amorphous HfO2 with 6.7 OH per nm², MoCl5 adsorbed on a full inhibitor layer of (dimethylamino)trimethylsilane (bound by SiMe3(NMe2) + H* → SiC3H9* + C2H7N; 2.5 per nm²), 1.19 nm² cell, gas at 10 Pa by transition-state theory on optB88-vdW//r2SCAN+rVV10 (remark: not checked against measurements; one patch of a glass that a learned potential made; with estimated vibrations) → log10 of the equilibrium fractional coverage by the intact molecule at 400 °C, ignoring reactions -6.7
tetragonal (P42/nmc) HfO2 with Dy on 12.5% of the cation sites and compensating vacancies on 3.12% of the O sites, stress-free, one quasi-random Hf28Dy4O62 cell by DFT (r2SCAN) (remark: the same calculation in r2SCAN+rVV10 missed its lab check; the tetragonal cell is distorted, and is tetragonal only on average; the cell is held, and may deform if free) → mean static dielectric constant at fixed strain 37.4, smallest eigenvalue of the static ε_r tensor at zero strain change 29.0, intermediate principal low-frequency dielectric constant at constant strain, ionic plus electronic 33.5, largest principal static ε_r at constant strain 49.6
amorphous InGaZnO4 (cooled at 270 K/ps), Zn atom (bonded to 4 O; 3.76 Å from the defect) at an O vacancy holding one H (charge -1; as H on metal; the missing O was bonded to 2 In, 1 Ga and 1 Zn; nearest metals Zn at 1.8 Å, In at 1.8 Å, Ga at 1.9 Å, In at 2.7 Å and Ga at 3.3 Å) by DFT (r2SCAN) (remark: not checked against measurements; a learned potential made the glass; it may ionize in a larger cell; metals trap two of the electrons, and in HSE06 such forms are almost never as stable as charge +1; includes a lasting rearrangement of the glass; without the cell's charged background, about 0.2 eV higher per unit of positive charge; with the core hole its sign may differ) → initial-state Zn 1s core-level binding energy shift relative to the Zn average in the defect-free film 0.01 eV, initial-state zinc 1s core-electron binding energy minus that of the same atom without the defect -0.29 eV
HF-adsorbed slab of hydroxylated tetragonal SrTiO3(001), SrO-ended, with 3.3/nm² OH bridging pairs of Sr and 3.3/nm² lattice OH, coverage 0.83 per nm², reacted: split into F (on Sr) and H (on O), 1 F-H bond opened by r2SCAN+rVV10 (remark: the real surface's reconstruction is left out; the surface is metastable, as it has a lower form) → non-local van der Waals contribution to the adsorption energy -0.09 eV
gas-phase dissociative ionization e⁻ + BMe2(NMe3) → BMe(NMe3)⁺ + CH3 + 2 e⁻ by CCSD(T)//ωB97X-D3(BJ) (remark: not checked against measurements) → reaction threshold energy from thermochemistry at 0 K 8.95 eV
the gas-phase dissociation SiCl(SH) → SiCl + SH by CCSD(T)//ωB97X-D3(BJ) (remark: not checked against measurements) → 0 K bond dissociation energy 3.62 eV
bond scission of adsorbed C2H2 that gives CHC* and H* on molybdenum (110) by harmonic transition-state theory on optB88-vdW//rev-vdW-DF2 (remark: the same calculation in rev-vdW-DF2 missed its lab check on barriers) → log10 of the forward rate constant in s⁻¹ at 200 °C 3.2, log10 of the forward rate constant in s⁻¹ at 300 °C 5.0, log10 of the forward rate constant in s⁻¹ at 400 °C 6.3, 300 °C reverse rate constant per site at unit coverages, log10(k/s⁻¹) 4.0, log10 of the reactive sticking coefficient at 300 °C 0.0
bond scission of adsorbed CH2CHCC that gives CHCHCC* and H* on copper (111) by RPBE//rev-vdW-DF2 → activation energy from the adsorbed reactant 1.71 eV